Task: estimate the GW (G0W0@HSE06) result for H2HgF4 (C2/m) (at 1.5 GPa).
Answer: theoretical direct band gap 6.516 eV

Task: estimate the DFT-PBEsol result for MgY2SiO6 (#148).
Answer: K_0 174 GPa